First-principles data

With transition-state theory on RPBE//r²SCAN+rVV10, we obtain for the reaction Si2H5* + H* → SiH2* + SiH4(g) (elimination from an adsorbed fragment; the group's SiH3 leaves with the other site's H, and its Si atom bonds to that site) at two bonded surface atoms (Si-Si2H5 and Si-H) on otherwise hydrogen-covered (110) surface of silicon (1.25 nm² supercell) (remark: not checked against measurements; a lower path may exist) a log10 of the rate constant of crossing the barrier in s⁻¹ (400 °C) of -8.1, a log10 of the rate constant of crossing the barrier in s⁻¹ (600 °C) of -3.3, a log10 of the rate constant of crossing the barrier in s⁻¹ (800 °C) of -0.2 and a log10 of the rate constant of crossing the barrier in s⁻¹ (1000 °C) of 1.9.
Calculations on the reaction CH3* + H* → CH4(g) (recombinative desorption) at two neighbouring atoms of a step's edge (Ge-CH3 and Ge-H) on otherwise hydrogen-covered silicon (001)-(2×1) surface with SB steps in the nonrebonded configuration (4.73 nm² surface cell) with transition-state theory on HSE06-D3(BJ)//r²SCAN+rVV10 with a ωB97M-V cluster correction (remark: r2SCAN+rVV10 missed its lab check on barriers; a spin crossing wasn't calculated; a state with two lone dangling bonds may have a lower, spin-polarized form) yield a log10 of the rate constant of crossing the barrier in s⁻¹ (400 °C) of -7.6, a log10 of the rate constant of crossing the barrier in s⁻¹ (600 °C) of -2.9, a log10 of the rate constant of crossing the barrier in s⁻¹ (800 °C) of 0.1 and a log10 of the rate constant of crossing the barrier in s⁻¹ (1000 °C) of 2.1.
With transition-state theory on rev-vdW-DF2//r²SCAN+rVV10, we obtain for the reaction SiH3* + H* → SiH2* + H2(g) (elimination from an adsorbed fragment; the group's H leaves with the other site's H, and its Si atom bonds to that site) at an atom of a step's edge and a top atom bonded to it (Si-SiH3 and C-H) on otherwise H-terminated 4H-SiC(000$\bar{1}$) with bilayer steps (2.62 nm² surface cell) (remark: not checked against measurements) a log10 of the rate constant of crossing the barrier in s⁻¹ (1100 °C) of -0.1, a log10 of the rate constant of crossing the barrier in s⁻¹ (1350 °C) of 1.9 and a log10 of the rate constant of crossing the barrier in s⁻¹ (1600 °C) of 3.4.
With transition-state theory on HSE06-D3(BJ)//r²SCAN+rVV10, we obtain for the reaction O-SiH2(NEt2)* → O-SiH2(NHEt)* + CH2=CH2 (alkene elimination; following O-H* + SiH2(NEt2)2 → O-SiH2(NEt2)* + HNEt2; the grafted Si is bonded to one O of the surface) on α-cristobalite SiO$_2$(101) terminated by 4.9 non-geminal single silanol groups per nm² (1.63 nm² surface cell) (remark: not checked against measurements) a log10 of the rate constant of crossing the barrier in s⁻¹ (100 °C) of -15.6, a log10 of the rate constant of crossing the barrier in s⁻¹ (200 °C) of -9.6, a log10 of the rate constant of crossing the barrier in s⁻¹ (300 °C) of -5.6 and a log10 of the rate constant of crossing the barrier in s⁻¹ (400 °C) of -2.8.
Calculations on the reaction O-H* + O-Zr(C5H5)(NMe2)2* → (O)2Zr(C5H5)(NMe2)* + HNMe2 (later ligand exchange; following O-H* + ZrCp(NMe2)3 → O-Zr(C5H5)(NMe2)2* + HNMe2; the grafted Zr is bonded to two O of the surface) on a-InGaZnO$_4$ surface, OH coverage 6.9 nm⁻² (1.16 nm² surface cell) with transition-state theory on HSE06-D3(BJ)//r²SCAN+rVV10 (remark: r2SCAN+rVV10 missed its lab check on barriers; a higher saddle may lie on the way; may be largely strain; one patch of a glass that a learned potential made; the products lie above the transition state) yield a log10 of the rate constant of crossing the barrier in s⁻¹ (100 °C) of 2.8, a log10 of the rate constant of crossing the barrier in s⁻¹ (200 °C) of 4.8, a log10 of the rate constant of crossing the barrier in s⁻¹ (300 °C) of 6.1 and a log10 of the rate constant of crossing the barrier in s⁻¹ (400 °C) of 7.1.
Calculations on the reaction Sn (second layer) + Si (top layer) → Sn (top layer) + Si (second layer) (direct exchange between the top two layers; the two bonded atoms swap places directly, with no adatom or vacancy to help) on H-terminated Si(001)-(2×1) under −1.5% in-plane strain (2.29 nm² surface cell) with transition-state theory on rev-vdW-DF2//r²SCAN+rVV10 (remark: not checked against measurements) yield a log10 of the rate constant of crossing the barrier in s⁻¹ (400 °C) of -5.2, a log10 of the rate constant of crossing the barrier in s⁻¹ (600 °C) of -0.8, a log10 of the rate constant of crossing the barrier in s⁻¹ (800 °C) of 2.0 and a log10 of the rate constant of crossing the barrier in s⁻¹ (1000 °C) of 3.9.